Computed values

Compound	Space group	System	Method	Maximum atom-resolved spin moment [μ_B]
CoPt2Cu	R3m	(11-20) surface, 4.0 Å film	DFT (r2SCAN)	2.195